Computed values

At the r2SCAN level, the Cu(I) alloy at 900 K shows a segregation free energy at grain boundaries (ΔF$_{seg}$) of -1.21 eV, an E$_{seg}$ at the most stable site of -1.49 eV and a solute relaxation volume of 16.4 Å³.
According to r2SCAN, Au in Ni at 500 K has a segregation free energy at grain boundaries (ΔF$_{seg}$) of -0.606 eV, an E$_{seg}$ at the most stable site of -0.970 eV and a solute relaxation volume of 7.64 Å³.
At the r2SCAN level, the Cu(Re) alloy at 450 K shows a segregation free energy at grain boundaries (ΔF$_{seg}$) of -0.270 eV, an E$_{seg}$ at the most stable site of -0.362 eV and a solute relaxation volume of 4.50 Å³.
At the r2SCAN level, the Ni(Ge) alloy at 850 K shows a segregation free energy at grain boundaries (ΔF$_{seg}$) of -0.365 eV, an E$_{seg}$ at the most stable site of -0.467 eV and a solute relaxation volume of 2.22 Å³.
At the r2SCAN level, Te in Cu at 450 K shows a segregation free energy at grain boundaries (ΔF$_{seg}$) of -1.01 eV, an E$_{seg}$ at the most stable site of -1.24 eV and a solute relaxation volume of 13.4 Å³.
At the r2SCAN level, boron in copper at 700 K shows a segregation free energy at grain boundaries (ΔF$_{seg}$) of -1.41 eV, an E$_{seg}$ at the most stable site of -1.69 eV and a solute relaxation volume of 10.3 Å³.
At the r2SCAN level, Bi in Ag at 550 K shows a segregation free energy at grain boundaries (ΔF$_{seg}$) of -0.357 eV, an E$_{seg}$ at the most stable site of -0.623 eV and a solute relaxation volume of 12.8 Å³.
According to r2SCAN, the Al(Ni) alloy at 600 K has a segregation free energy at grain boundaries (ΔF$_{seg}$) of -0.637 eV, an E$_{seg}$ at the most stable site of -0.988 eV and a solute relaxation volume of -9.05 Å³.
According to r2SCAN, the Ag(Mn) alloy at 850 K has a segregation free energy at grain boundaries (ΔF$_{seg}$) of -0.027 eV, an E$_{seg}$ at the most stable site of -0.025 eV and a solute relaxation volume of -1.14 Å³.
According to r2SCAN, the Cu(Ge) alloy at 750 K has a segregation free energy at grain boundaries (ΔF$_{seg}$) of -0.381 eV, an E$_{seg}$ at the most stable site of -0.565 eV and a solute relaxation volume of 3.68 Å³.
According to r2SCAN, the Cu(Y) alloy at 450 K has a segregation free energy at grain boundaries (ΔF$_{seg}$) of -1.48 eV, an E$_{seg}$ at the most stable site of -1.65 eV and a solute relaxation volume of 16.6 Å³.
At the r2SCAN level, the Cu(Sr) alloy at 600 K shows a segregation free energy at grain boundaries (ΔF$_{seg}$) of -1.96 eV, an E$_{seg}$ at the most stable site of -2.33 eV and a solute relaxation volume of 20.6 Å³.
According to r2SCAN, Sb in Cu at 550 K has a segregation free energy at grain boundaries (ΔF$_{seg}$) of -0.722 eV, an E$_{seg}$ at the most stable site of -1.09 eV and a solute relaxation volume of 11.6 Å³.
According to r2SCAN, the Ni(Nb) alloy at 900 K has a segregation free energy at grain boundaries (ΔF$_{seg}$) of -0.601 eV, an E$_{seg}$ at the most stable site of -0.719 eV and a solute relaxation volume of 6.88 Å³.
According to r2SCAN, the Ag(Al) alloy at 550 K has a segregation free energy at grain boundaries (ΔF$_{seg}$) of -0.138 eV, an E$_{seg}$ at the most stable site of -0.236 eV and a solute relaxation volume of -2.46 Å³.
According to r2SCAN, the Ni(Co) alloy at 750 K has a segregation free energy at grain boundaries (ΔF$_{seg}$) of -0.088 eV, an E$_{seg}$ at the most stable site of -0.047 eV and a solute relaxation volume of 0.171 Å³.
At the r2SCAN level, the Cu(Li) alloy at 600 K shows a segregation free energy at grain boundaries (ΔF$_{seg}$) of -0.236 eV, an E$_{seg}$ at the most stable site of -0.238 eV and a solute relaxation volume of 0.374 Å³.
According to r2SCAN, C in Cu at 900 K has a segregation free energy at grain boundaries (ΔF$_{seg}$) of -0.693 eV, an E$_{seg}$ at the most stable site of -0.960 eV and a solute relaxation volume of 9.58 Å³.
According to r2SCAN, the Ni(Mn) alloy at 600 K has a segregation free energy at grain boundaries (ΔF$_{seg}$) of -0.209 eV, an E$_{seg}$ at the most stable site of -0.283 eV and a solute relaxation volume of 2.66 Å³.
At the r2SCAN level, Be in Ni at 600 K shows a segregation free energy at grain boundaries (ΔF$_{seg}$) of -0.396 eV, an E$_{seg}$ at the most stable site of -0.527 eV and a solute relaxation volume of -2.74 Å³.
At the r2SCAN level, the Ni(Bi) alloy at 600 K shows a segregation free energy at grain boundaries (ΔF$_{seg}$) of -1.13 eV, an E$_{seg}$ at the most stable site of -1.53 eV and a solute relaxation volume of 12.6 Å³.
According to r2SCAN, the Cu(K) alloy at 900 K has a segregation free energy at grain boundaries (ΔF$_{seg}$) of -1.79 eV, an E$_{seg}$ at the most stable site of -1.99 eV and a solute relaxation volume of 16.7 Å³.
According to r2SCAN, Zn in Al at 550 K has a segregation free energy at grain boundaries (ΔF$_{seg}$) of -0.161 eV, an E$_{seg}$ at the most stable site of -0.212 eV and a solute relaxation volume of -1.00 Å³.
According to r2SCAN, Sn in Ni at 800 K has a segregation free energy at grain boundaries (ΔF$_{seg}$) of -0.728 eV, an E$_{seg}$ at the most stable site of -1.01 eV and a solute relaxation volume of 8.63 Å³.